First-principles data

When AlAs:Te (F-43m, N_Te = 3.4×10²⁰ cm⁻³, 1.56% of As sites) (periodic dopants in charge state q = 0, undoped lattice parameters from r2SCAN, w/o SOC) is calculated with TASK on r2SCAN geometries (remark: not checked against measurements), the doping-induced valence band edge shift (aligned at the host cores) is -0.023 eV, the spectral weight retained by the valence band edge is 99 %, the Te contribution to the valence band maximum is 0.9 %, the energy shift of the bottom of the conduction band on doping, with the cores of the host atoms lined up is -0.053 eV, the band-unfolding weight of the CBM state is 99 % and the Te character of the CBM is 1.6 %. We ran HSE06 on r2SCAN geometries on the F-43m phase of AlAs with Si-for-As substitution at 6.25% of the As positions (doping level 1.4×10²¹ cm⁻³) (periodic dopants in charge state q = 0, undoped lattice parameters from r2SCAN, w/o SOC) (remark: not checked against measurements) and found that its doping-induced valence band edge shift (aligned at the host cores) is 0.252 eV, its spectral weight retained by the valence band edge is 87 %, its Si contribution to the valence band maximum is 12 %, its energy shift of the bottom of the conduction band on doping, with the cores of the host atoms lined up is 0.054 eV, its band-unfolding weight of the CBM state is 99 % and its Si character of the CBM is 2.0 %. We ran HSE06 on r2SCAN geometries on GaP (F-43m) with Mg on 6.25% of the Ga sites (1.5×10²¹ cm⁻³) (periodic array of neutral dopants, at the undoped r2SCAN lattice, no spin-orbit coupling) (remark: not checked against measurements) and found that its doping-induced valence band edge shift (aligned at the host cores) is 0.103 eV, its spectral weight retained by the valence band edge is 97 %, its Mg contribution to the valence band maximum is 0.8 %, its energy shift of the bottom of the conduction band on doping, with the cores of the host atoms lined up is 0.086 eV, its band-unfolding weight of the CBM state is 96 % and its Mg character of the CBM is 0.9 %. We ran HSE06 on r2SCAN geometries on tellurium-doped Si3Ge (P-4m2) containing 3.8×10²⁰ cm⁻³ of substitutional Te_Si (1.04% of that sublattice) (ordered alloy, neutral dopants (periodic supercell), site neighbored by 2 Si and 2 Ge, pristine r2SCAN lattice, site symmetry mm2, spin-orbit coupling excluded) (remark: not checked against measurements; another form is close in energy, and other methods may prefer it; its carriers are neither clearly free nor bound) and found that its doping-induced valence band edge shift (aligned at the host cores) is -0.040 eV, its spectral weight retained by the valence band edge is 98 %, its Te contribution to the valence band maximum is 1.1 %, its energy shift of the bottom of the conduction band on doping, with the cores of the host atoms lined up is -0.071 eV, its band-unfolding weight of the CBM state is 98 % and its Te character of the CBM is 2.5 %. We ran HSE06 on r2SCAN geometries on BP (F-43m) with C on 3.12% of the B sites (1.3×10²¹ cm⁻³) (periodic array of neutral dopants, at the undoped r2SCAN lattice, no spin-orbit coupling) (remark: not checked against measurements) and found that its doping-induced valence band edge shift (aligned at the host cores) is -0.071 eV, its spectral weight retained by the valence band edge is 99 %, its C contribution to the valence band maximum is 1.1 %, its energy shift of the bottom of the conduction band on doping, with the cores of the host atoms lined up is -0.139 eV, its band-unfolding weight of the CBM state is 94 % and its C character of the CBM is 4.2 %. When 4H-SiC (P63mc) with N on 0.781% of the Si sites (3.8×10²⁰ cm⁻³) (periodic array of neutral dopants, site beside 4 C (quasi-cubic), at the undoped r2SCAN lattice, site symmetry m, no spin-orbit coupling) is calculated with LAK on r2SCAN geometries (remark: not checked against measurements; another form is close in energy, and other methods may prefer it), the doping-induced valence band edge shift (aligned at the host cores) is -0.006 eV, the spectral weight retained by the valence band edge is 85 %, the N contribution to the valence band maximum is 0.8 %, the exchange splitting of the valence band maximum (minority minus majority spin) is -0.058 eV, the energy shift of the bottom of the conduction band on doping, with the cores of the host atoms lined up is 0.000 eV and the band-unfolding weight of the CBM state is 91 %. When InGaZnO4 (R3m) with Br on 6.25% of the O sites (3.1×10²¹ cm⁻³) (crystal with Ga and Zn in separate layers, periodic array of neutral dopants, site beside 1 Ga and 3 Zn, at the undoped r2SCAN lattice, site symmetry 3m, no spin-orbit coupling) is calculated with LAK on r2SCAN geometries (remark: not checked against measurements; the structure may be peculiar to so small a cell), the doping-induced valence band edge shift (aligned at the host cores) is -0.399 eV, the spectral weight retained by the valence band edge is 69 %, the Br contribution to the valence band maximum is 9.2 %, the energy shift of the bottom of the conduction band on doping, with the cores of the host atoms lined up is -0.120 eV, the band-unfolding weight of the CBM state is 89 % and the Br character of the CBM is 1.5 %. When InSb:Se (F-43m, N_Se = 9.0×10²⁰ cm⁻³, 6.25% of Sb sites) (neutral dopant repeated periodically, cell clamped at the dopant-free r2SCAN+rVV10 lattice, SO coupling ignored) is calculated with HSE06 on r2SCAN geometries (remark: not checked against measurements), the doping-induced valence band edge shift (aligned at the host cores) is -0.131 eV, the spectral weight retained by the valence band edge is 94 %, the Se contribution to the valence band maximum is 1.9 %, the energy shift of the bottom of the conduction band on doping, with the cores of the host atoms lined up is -0.329 eV, the band-unfolding weight of the CBM state is 92 % and the Se character of the CBM is 2.8 %. We ran LAK on r2SCAN+rVV10 geometries on 2H-MoS2 (P63/mmc) with N on 2.08% of the S sites (7.7×10²⁰ cm⁻³) (bulk layered crystal, periodic array of neutral dopants, at the undoped r2SCAN+rVV10 lattice, no spin-orbit coupling) (remark: not checked against measurements) and found that its doping-induced valence band edge shift (aligned at the host cores) is 0.165 eV, its spectral weight retained by the valence band edge is 80 %, its N contribution to the valence band maximum is 4.9 %, its energy shift of the bottom of the conduction band on doping, with the cores of the host atoms lined up is 0.058 eV, its band-unfolding weight of the CBM state is 94 % and its N character of the CBM is 0.3 %. We ran r2SCAN meta-GGA on Ge-substituted anatase TiO2 (I41/amd) ([Ge] = 4.6×10²⁰ cm⁻³, 1.56% of Ti sites) (periodic dopants in charge state q = 0, undoped lattice parameters from r2SCAN, w/o SOC) (remark: not checked against measurements) and found that its doping-induced valence band edge shift (aligned at the host cores) is 0.002 eV, its spectral weight retained by the valence band edge is 100 %, its Ge contribution to the valence band maximum is 0.0 %, its energy shift of the bottom of the conduction band on doping, with the cores of the host atoms lined up is 0.022 eV, its band-unfolding weight of the CBM state is 98 % and its Ge character of the CBM is 0.0 %. When Ti-doped 2H-MoS2 (P63/mmc) with 2% of Mo sites substituted (3.7×10²⁰ cm⁻³) (layered bulk crystal, periodic neutral dopants, pristine r2SCAN+rVV10 cell, no SOC) is calculated with TASK on r2SCAN+rVV10 geometries (remark: not checked against measurements; its carriers just fill a band of the ordered array, and might be free in a random alloy), the doping-induced valence band edge shift (aligned at the host cores) is 0.112 eV, the spectral weight retained by the valence band edge is 85 %, the Ti contribution to the valence band maximum is 4.1 %, the energy shift of the bottom of the conduction band on doping, with the cores of the host atoms lined up is 0.025 eV, the band-unfolding weight of the CBM state is 97 % and the Ti character of the CBM is 0.2 %. We ran HSE06 on r2SCAN geometries on cubic SrTiO3 (Pm-3m) with La on 12.5% of the Sr sites (2.1×10²¹ cm⁻³) (periodic array of neutral dopants, at the undoped r2SCAN lattice, no spin-orbit coupling) (remark: not checked against measurements; forms that distort the whole host were lower) and found that its doping-induced valence band edge shift (aligned at the host cores) is -0.143 eV, its spectral weight retained by the valence band edge is 99 %, its La contribution to the valence band maximum is 0.4 %, its energy shift of the bottom of the conduction band on doping, with the cores of the host atoms lined up is 0.030 eV, its band-unfolding weight of the CBM state is 99 % and its La character of the CBM is 0.7 %.